{"compound": "amorphous In-Ga-Zn oxide (In:Ga:Zn = 2:2:1)", "system": "O atom (neighbours Ga at 1.82 Å (which has 4 O), Ga at 2.06 Å (5 O), Zn at 2.06 Å (4 O), In at 2.25 Å (6 O)), defect-free, quenched sample 7, 1 eV broadening, energy scale calibrated to ZnO's measured peak", "method": "LAK with a full core hole on r2SCAN geometries", "remark": "such values missed their lab check; a learned potential made the glass", "onset of the O K-edge absorption (where the cross-section reaches 0.25 Mb) [eV]": 532.08, "centroid of the O K-edge absorption (over 528 to 548 eV) [eV]": 538.94, "peak energy of the O K-edge absorption (1st of 4 peaks) [eV]": 534.7, "peak energy of the O K-edge absorption (2nd of 4 peaks) [eV]": 538.9, "peak energy of the O K-edge absorption (3rd of 4 peaks) [eV]": 541.6, "peak energy of the O K-edge absorption (4th of 4 peaks) [eV]": 545.7}
{"compound": "reaction Ru(CH2CHCHCH2)(CO)3(g) + 0.6136 chd(g) → Ru(s) + 21/22 C6H6(g) + 19/22 CH2CHCHCH2(g) + 3/2 CO2(g)", "system": "chd: 1,3-cyclohexadiene", "method": "rev-vdW-DF2", "remark": "this method missed its lab check, putting depositions too far uphill", "electronic reaction energy [eV]": -1.11, "reaction free energy with each gas at 1 bar (200 °C) [eV]": -2.08, "reaction free energy with each gas at 1 bar (300 °C) [eV]": -2.28, "reaction free energy with each gas at 1 bar (400 °C) [eV]": -2.47}
{"compound": "layer of adsorbed Al(CH3) on aluminum-terminated Ni2Al3 (10-11)", "system": "1.21 nm² cell", "method": "rev-vdW-DF2", "remark": "at best metastable in rev-vdW-DF2; a forced packing, past saturation", "work function (11.6 per nm²) [eV]": 3.98}
{"compound": "In on Se's site in free-standing monolayer 1T-PtSe2", "method": "dielectric-dependent range-separated hybrid r2SCAN", "most stable charge with Fermi level in mid gap [e]": 0.00, "highest stable charge [e]": 1, "lowest stable charge [e]": -1}